First-principles data

Crystal & Case & Theory & Remark & Result \\
\hline
fluorinated silicate glass (SiOF) containing 7 at.% F (Si$_{36}$F$_{8}$O$_{68}$ cell) & one He atom, one amorphous cell, at its Si12O12 ring bottleneck, nearest atom 2.53 Å from the center in the gas-free matrix, minimum penetrant–matrix distance He–O 2.60 Å & r2SCAN on r2SCAN+rVV10 geometries & not checked against measurements; the glass is a bond-switching model & permeation activation energy E$_{P}$ (maximum along the most favorable pathway through the glass, measured from the free gas) 0.07 eV; diffusion activation energy E$_{D}$ (maximum along the most favourable pathway through the glass, measured from the most stable site) 0.07 eV \\
SiCl$_{2}$(CH$_{3}$)$_{2}$(ads) on Ir(111) & - & RPBE//rev-vdW-DF2 & the same calculation in rev-vdW-DF2 missed its lab check & energy of adsorption (negative = exothermic) 0.40 eV; reaction energy of formation from gaseous CH$_{4}$, SiH$_{4}$, HCl and H$_{2}$ -0.61 eV \\
gas-phase dissociative ionization e⁻ + MgMe(OH) → MgMe + OH⁺ + 2 e⁻ & - & B2GP-PLYP-D3(BJ)//ωB97X-D3(BJ) & not checked against measurements & thermochemical threshold E$_{th}$(0 K) 17.65 eV \\
O(2×1)/Mo(110) (θ = 0.50 ML, threefold hollow) & reaction H2S → SH* + H* (dissociative adsorption), 1.12 nm² surface cell & rev-vdW-DF2//r2SCAN+rVV10 & not checked against measurements & adsorption energy before reaction (negative if bound) -0.73 eV; reaction energy from separated reactants to product -1.20 eV; reaction energy relative to the separated reactants, product at the best site found -1.84 eV \\
scandium-doped wurtzite AlN (25% of cation sites) & σ = 0, single SQS configuration, Al$_{36}$Sc$_{12}$N$_{48}$ & r2SCAN+rVV10 & - & mean Born effective charge of Al, ⊥ c 2.61 e; mean Born dynamical charge of Al along [0001] or [001] (c axis) 2.73 e; mean Born effective charge of Sc, ⊥ c 2.98 e; mean Born dynamical charge of Sc along [0001] or [001] (c axis) 3.24 e; mean Born effective charge of N, ⊥ c -2.70 e; mean Born dynamical charge of N along [0001] or [001] (c axis) -2.86 e \\
SiMe2(NMe2)2 adsorbed on hydroxylated α-Al2O3(0001), with 15.3 bridging OH per nm² & molecularly adsorbed at 0.73 per nm² & r2SCAN+rVV10 & - & shortest hydrogen bond donated by surface O-H groups, H···N distance 2.02 Å; largest adsorption-induced change in Si-N bond length 0.027 Å; largest adsorption-induced change in C-N bond length 0.015 Å; largest adsorption-induced change in C-H bond length 0.013 Å \\
polar o-ZrO$_{2}$ with 6.25% of the cations replaced by Ce & (001)-oriented film at -2% biaxial strain, single Zr$_{30}$Ce$_{2}$O$_{64}$ special quasirandom structure & r2SCAN+rVV10 & not checked against measurements & direction-averaged clamped-strain static permittivity 24.7; ε$_{⊥}$ (static, normal to the film plane, fixed strain) 28.0; mean high-frequency relative permittivity 5.19; static k value along the long a-axis at fixed strain 21.0; constant-strain static dielectric constant, b-axis component 25.3; κ along the polar axis c (static, fixed strain) 28.0 \\
Pca2₁ ZrO$_{2}$ with an uncompensated oxygen-vacancy concentration of 1.56% of the O sublattice & mechanically free, Zr$_{32}$O$_{63}$ cell, homogeneous polarization reversal along the pathway through the tetragonal polymorph & LDA & not checked against measurements & ΔE$_{sw}$ (switching barrier) 38.9 meV per formula unit; energy of the polarization-reversed state with respect to the starting state, for a fixed dopant arrangement 0.2 meV per formula unit; spontaneous polarization P$_{s}$ (half the switched charge along c) 57.6 μC/cm2 \\
amorphous indium gallium zinc oxide with an atomic ratio of In:Ga:Zn = 3:1:2 & O atom (bonded to 3 In and 1 Zn; 2.74 Å from the defect) at an O vacancy (charge 0; the missing O was bonded to 3 In; nearest metals In at 1.3 Å, In at 1.9 Å, In at 2.6 Å, In at 3.6 Å and Zn at 3.8 Å) & r²SCAN & such values missed their lab check; a learned potential made the glass & nuclear quadrupole coupling constant C_Q of ¹⁷O -1.31 MHz; quadrupole asymmetry parameter η 0.59 \\
first intermediate in the aqueous cleavage of the Si-O bond of Si(NH2)(OH)2-OSiH3 (a cluster model of silicon oxynitride) by H3PO4 & 3 further explicit waters, etchant at 1 mol/L, associative path; at this point: adduct & B3LYP-D4/C-PCM & - & length of the Si–O bond to the leaving group 1.662 Å \\
non-crystalline In-Zn oxide of metal composition In:Zn = 1:2 & O atom (of a hydroxyl; neighbours Zn at 1.99 Å (which has 4 O), Zn at 2.13 Å (4 O), In at 2.29 Å (6 O); H at 0.989 Å; 0.99 Å from the defect) at interstitial H (charge +1; as a hydroxyl; nearest metals Zn at 2.5 Å, Zn at 2.5 Å, In at 2.7 Å, In at 2.9 Å and Zn at 3.1 Å) & r²SCAN & not checked against measurements; a learned potential made the glass; includes a lasting rearrangement of the glass; without the cell's charged background, about 0.2 eV higher per unit of positive charge; with the core hole its sign may differ & initial-state O 1s core-level shift (CLS) from the mean O binding energy in the defect-free film 1.17 eV; O 1s BE shift (initial state only, same atom, defective minus pristine) 1.18 eV \\
Si$_{44}$N$_{62}$H$_{26}$ supercell representing amorphous SiN:H with 20 at% H & one Ne atom, one cell's permeation bottleneck, transition state, inside a 6 Si/6 N ring, center 1.66 Å from the nearest original glass atom position, tightest contact 1.96 Å from Ne to H & r2SCAN+rVV10 & the glass is a bond-switching model & maximum guest harmonic frequency in the frozen-host approximation 400 1/cm; 2nd highest harmonic vibrational wavenumber of the guest in the rigid glass 280 1/cm \\
reaction Ta((CH3)3CN)(NH)* → Ta((CH3)3CN)N* + H* on N-terminated ε-TaN(10-11) & - & optB88-vdW//rev-vdW-DF2 & the same calculation in rev-vdW-DF2 missed its lab check & activation energy from the adsorbed reactant 0.99 eV \\
ZrSiO$_{4}$ (amorphous) & reaction Zr-O + H2O → Zr-OH + H-O of one molecule with one Zr-O bond, one typical bond, r(Zr–O) = 1.99 Å, CN(attacked Zr) = 8 O, CN(leaving O) = 1 Si + 1 Zr, θ at O = 160° relative to the bond & r2SCAN on r2SCAN+rVV10 geometries & the same calculation in r2SCAN+rVV10 missed its lab check on reaction energies; a learned potential made the glass; other bonds change too; the search is unsure in glasses with a metal; the attacked bond doesn't fully break & net reaction energy E$_{rxn}$ (reference: molecule in vacuum and empty glass matrix, negative values favorable) 1.04 eV \\
CHOH(ads) → HCO(ads) + H(ads) on CoSi$_{2}$(110) with mixed Co/Si termination & - & rev-vdW-DF2 & this method missed its lab check & activation energy from the adsorbed reactant 0.53 eV \\
gas-phase dissociative electron attachment e⁻ + Sc(MeCp)2 → Sc(MeCp) + MeCp⁻ & - & PBE0-D3(BJ)//ωB97X-D3(BJ) & not checked against measurements & thermochemical threshold E$_{th}$(0 K) 2.78 eV \\